Simulation summary

hcp Al (-2.4% isotropic strain within the (0001) plane) was studied in MEAM (force field), where its energy relative to the unstrained structure equals 9.925 meV/atom and its direction-averaged in-plane stress σ_ip (positive for tension) equals -4.213 GPa.

Within PET-OMat-S (machine-learned potential), β-NaS (-0.5% isotropic strain within the (0001) plane) is found to have an energy relative to the unstrained structure of 0.248 meV/atom and a direction-averaged in-plane stress σ_ip (positive for tension) of -0.354 GPa.

α-CdSO4 (space group Pmn21) (-4.5% uniaxial strain along [001], other dimensions held) was studied in DFT (PBE), where its energy relative to the unstrained structure equals 8.095 meV/atom and its uniaxial normal stress (compression negative) equals -4.119 GPa.

Within DFT-LDA, Sb2Te3 (space group Pnma) (+3% biaxial strain in the (100) plane) is found to have an energy relative to the unstrained structure of 10.25 meV/atom and a direction-averaged in-plane stress σ_ip (positive for tension) of 1.634 GPa.

Ga5N2P2As (space group R3m, rhombohedral) (uniaxially strained by +1% along [0001]) was studied in PET-MAD-S 1.6 (machine-learned potential), where its energy relative to the unstrained structure equals 0.947 meV/atom and its uniaxial normal stress (compression negative) equals 1.842 GPa.

AgAu2N (space group P4/mmm) (+1% biaxial strain in the (001) plane) was studied in SCAN, where its energy relative to the unstrained structure equals 4.282 meV/atom and its direction-averaged in-plane stress σ_ip (positive for tension) equals 2.532 GPa.

CaFeF4 (space group I4/mcm, tetragonal) (-1.2% isotropic strain within the (001) plane) was studied in MACE-MPA-0 (machine-learned potential), where its energy relative to the unstrained structure equals 1.576 meV/atom and its direction-averaged in-plane stress σ_ip (positive for tension) equals -1.634 GPa.

Al4HfTiO10 (space group Amm2, orthorhombic) (-2.4% isotropic strain within the (001) plane) was studied in MACE-MPA-0+D3(BJ) (machine-learned potential), where its energy relative to the unstrained structure equals 14.19 meV/atom and its direction-averaged in-plane stress σ_ip (positive for tension) equals -9.092 GPa.

Within DFT (PBE), cubic double perovskite Ba2YNbO6 (uniaxially strained by +0.75% along [111]) is found to have an energy relative to the unstrained structure of 0.401 meV/atom and a uniaxial normal stress (compression negative) of 1.224 GPa.

Within PET-MAD-S 1.6 (machine-learned potential), WMo7 (space group P2/m) (+2.4% biaxial strain in the (100) plane, other dimensions held) is found to have an energy relative to the unstrained structure of 24.05 meV/atom and a direction-averaged in-plane stress σ_ip (positive for tension) of 10.05 GPa.

Within DFT (PBEsol), Rb2PdF6 (space group Fm-3m, cubic) ((001) in-plane biaxial strain of -3%, no out-of-plane cell relaxation) is found to have an energy relative to the unstrained structure of 4.802 meV/atom and a direction-averaged in-plane stress σ_ip (positive for tension) of -1.480 GPa.

M'-type YTaO4 ((001) in-plane biaxial strain of +2.4%, no out-of-plane cell relaxation) was studied in PET-MAD-S 1.6 (machine-learned potential), where its energy relative to the unstrained structure equals 13.96 meV/atom and its direction-averaged in-plane stress σ_ip (positive for tension) equals 7.088 GPa.